Calculated properties

* beta-Ga2O3 (C2/m), Ca on Ga's site next to interstitial Ga, charge +1, spin 1/2, on the Ga site with 6 O at a mean 2.00 Å, about C1 symmetry, nucleus: Ga with 4 O at 1.82 to 2.12 Å and 1 Ga at 2.47 Å, part of the defect and with the most spin: DD-PBE0 on HSE06 geometries (remark: this charge is never the stable one) quadrupole coupling eQVzz/h of ⁶⁹Ga -17.3 MHz, net spin on the atom (in its Voronoi cell) 0.284 electrons
* hexagonal GaN, magnesium–arsenic defect pair (MgGa–AsN), charge 0, spin 1/2, about C3v symmetry, nucleus: Ga with 4 N at 1.93 to 2.00 Å, 4.88 Å from the atom with the most spin, mean of 3 alike: hybrid DFT (HSE06) quadrupole coupling eQVzz/h of ⁶⁹Ga 11.8 MHz, field-gradient asymmetry η 0.54, net spin on the atom (in its Voronoi cell) 0.004 electrons, net p spin on the atom (in its PAW sphere) 0.003 electrons, net d spin on the atom (in its PAW sphere) 0.002 electrons